Computed values

Task: estimate the DFT-r2SCAN result for Cu1 Ru1 Ti2 (#99).
Answer: DOS near E_F (about ±0.2 eV) 0.849 states/eV per atom and average v_F 2.901 10⁵ m/s

Task: estimate the DFT-PBEsol result for As1 Nb1 P1 Ta1 (#44) ((100) in-plane biaxial strain of -2.4%, no out-of-plane cell relaxation).
Answer: calculated bandgap energy 0.00 eV

Q: What does DFT-HSE06 give for O6 Si2 Ti1 (#5)?
A: The calculated bandgap energy is 5.85 eV.

Task: estimate the DFT-PBE result for Cr4 Ge2 Si2 Sm3 (#71).
Answer: lattice constant a 4.336 Å, length of lattice vector b 6.768 Å and lattice constant c 14.15 Å

Q: What does HSE06@PBE give for Hf1 Se4 Zr1 (#11) (ε = -3% along [100], all other strain components zero)?
A: The calculated direct gap E_g,dir is 1.575 eV.

Q: What does PBE+D3(BJ) give for Mo2SSeTe2 (P3m1) (+1.5% biaxial strain in the (0001) plane)?
A: The strain perpendicular to the (0001) plane is -0.612 %.

Task: estimate the DFT (LDA) result for SiGe (P63/mmc).
Answer: DOS near E_F (about ±0.2 eV) 0.355 states/eV per atom, average v_F 11.28 10⁵ m/s, G_Hill 32.09 GPa, Hill-averaged Young's modulus 85.45 GPa, total-energy difference E − E_P3m1 333.0 meV per atom and ν_H 0.332

Task: estimate the DFT-PBEsol result for Co3 Fe1 (#221).
Answer: E_f 0.03 eV/atom

Q: What does PBE+D2 give for Al2 As1 Sb1 (#156) ((0001) in-plane biaxial strain of -3%, no out-of-plane cell relaxation)?
A: The calculated direct gap E_g,dir is 0.525 eV.

Q: What does DFT (LDA) give for In3Sn2 (Fmmm)?
A: The volume per atom is 25.6 Å³/atom.

Task: estimate the DFT-r2SCAN result for Ge1 Si2 Sn1 (#6) ((010) plane strained biaxially by +3%).
Answer: calculated bandgap energy 0.00 eV

Q: What does DFT-PBEsol give for Ag1 Mn1 O2 (#194) (lattice fixed to that of AgNiO2)?
A: The net magnetization is 0.54 μB/atom.

Task: estimate the PW91 result for Al1 C1 Nb1 Ti1 (#187) ((0001) plane strained biaxially by -0.5%).
Answer: DOS near E_F (about ±0.2 eV) 0.343 states/eV per atom

Q: What does EAM (force field) give for Co1 Cu1 Ni1 (#5)?
A: The softest optical mode frequency at q = 0 (negative if unstable) is 130.0 cm⁻¹.

Q: What does PET-OMat-S (machine-learned potential) give for Heusler MnRh2Ge?
A: The softest optical mode frequency at q = 0 (negative if unstable) is 148.8 cm⁻¹.

Q: What does SevenNet-l3i5 (machine-learned potential) give for Mn2 O1 S1 (#11) (remark: doubtful: it relaxed to a cell whose proportions differ from the given one's by over 8%)?
A: The volume per atom is 15.9 Å³/atom.

Q: What does DFT-PBEsol give for cinnabar-type HgSe (P3121) (remark: doubtful)?
A: The total (electronic + ionic) dielectric constant is 32.0.
When HgSe (zincblende, F-43m) is measured, the static permittivity is 25 (298 K).

Q: What does HSEsol give for a sheet of P?
A: The ionization potential is 5.35 eV.

Q: What does SevenNet-l3i5 (machine-learned potential) give for ThCr2Si2-type BaPd2As2 (#139)?
A: The volume per atom is 21.9 Å³/atom.

Q: What does PBE0 give for cubic gallium(III) antimonide?
A: The calculated direct gap E_g,dir is 1.216 eV.
Experiment gives GaSb (F-43m) a band gap of 0.67 eV (zincblende, 300 K).

Q: What does DFT-PBE give for C1 N1 Zr4 (#13)?
A: The ρ_calc is 6.379 g/cm3, the average nearest-neighbor distance is 2.265 Å, the lattice constant a is 5.823 Å, the length of lattice vector b is 6.491 Å, the lattice constant c is 5.823 Å and the β (conventional cell) is 112.3 °.

Q: What does DFT (LDA) give for α-titanium (#194) ((0001) plane strained biaxially by +1.6%)?
A: The softest optical mode frequency at q = 0 (negative if unstable) is 123.9 cm⁻¹.

Q: What does DFT (LDA) give for Ca1 Cu2 Se4 Sr1 (#123) ((100) plane strained biaxially by -2.25%)?
A: The calculated bandgap energy is 0.00 eV.

Task: estimate the PET-OMat-S (machine-learned potential) result for Co2 Ni2 Pt1 (#160) ((0001) plane strained biaxially by +2.4%).
Answer: volume per atom 12.5 Å³/atom

Q: What does SevenNet-0 (machine-learned potential) give for dilithium cuprate (#15) (-1% axial strain in the [100] direction)?
A: The E(ε) − E(0) is 0.279 meV per atom and the applied uniaxial stress (σ > 0 for tension) is -0.839 GPa.

Task: estimate the PBEsol0 result for GaAlInP3 (P3m1) (P3m1 order with 33% unlike pairs).
Answer: calculated bandgap energy 2.63 eV

Q: What does DFT-PBEsol give for NbAl5 (P-3m1)?
A: The DOS near E_F (about ±0.4 eV) is 0.476 states/eV per atom.

Q: What does DFT-HSE06 give for Ge1 S7 Sb3 Sc1 (#156) (-3% axial strain in the [0001] direction)?
A: The calculated direct gap E_g,dir is 0.882 eV.

Task: estimate the PET-OMAD-S (machine-learned potential) result for Cs2 I9 Pb3 Tl1 (#164) (remark: without LO-TO splitting).
Answer: highest phonon wavenumber at q = 0 (without LO–TO splitting) 127 cm⁻¹

Q: What does DFT-r2SCAN give for Al2 Ga2 In1 N5 (#160)?
A: The m_h* (harmonic average over directions) is 0.677 m_e.

Q: What does DFT-PBE give for AuCuGa2O4 (P-6m2) (at 9 GPa)?
A: The calculated bandgap energy is 0.40 eV.

Task: estimate the DFT-r2SCAN result for Au2CuSn3 (C2/m).
Answer: DOS near E_F (about ±0.4 eV) 0.351 states/eV per atom